First-principles data

* unpassivated, adsorbate-free Ge(001) surface, 2×1, reaction BH3(g) → BH2* + H* (dissociative adsorption) at the two atoms of one dimer (bare Ge and bare Ge), 2.56 nm² cell: r2SCAN+rVV10 (remark: other bonds change too) length of the newly formed B-Ge bond in the product 1.99 angstrom, length of the newly formed H-Ge bond in the product 1.55 angstrom
* clean Si(001)-2×1, with its top three layers of Ge, reaction BH3(g) → BH2* + H* (dissociative adsorption) at the two atoms of one dimer (bare Ge and bare Ge), 2.36 nm² cell: r2SCAN+rVV10 length of the newly formed B-Ge bond in the product 1.98 angstrom, length of the newly formed H-Ge bond in the product 1.55 angstrom